PBEsol, quasi-harmonic to first order gives yttrium zinc aluminum phosphide (YZn₄Al₄P₈) in P3m1 a thermal pressure coefficient at 300 K by PBEsol of 1.51 MPa/K.